We ran r2SCAN on MgNiSnO4 (P4122) and found that its maximum magnetic moment on an individual atom is 1.64 Bohr magnetons, its magnetization is 0.00 T and its lowest energy among non-FM spin configurations, referenced to FM is -3 meV per magnetic atom.
When LaNiIrO6 (#1) is calculated with r2SCAN, the bulk modulus K is 135 GPa.